Calculated properties

When one Rh atom filling a single Al vacancy 2.1 Å beneath the Al/Co-terminated (110) facet of CoAl is calculated with rev-vdW-DF2, the height of Rh relative to the top atomic plane of the clean surface is -2.06 Å, the off-site relaxation distance of rhodium is 0.06 Å, the nearest Rh–Co separation is 2.44 Å, the nearest Rh–Al separation is 2.82 Å, the q_Bader(Rh) is -0.71 e and the Δr_max (host atoms) is 0.11 Å.

We ran rev-vdW-DF2 on Rh-substituted Al3Ti(110) (Al-terminated, one Al → Rh, site depth 5.4 Å) and found that its height of Rh relative to the top atomic plane of the clean surface is -5.38 Å, its off-site relaxation distance of rhodium is 0.02 Å, its nearest Rh–Al separation is 2.65 Å, its nearest Rh–Ti separation is 2.82 Å, its q_Bader(Rh) is -2.25 e and its Δr_max (host atoms) is 0.11 Å.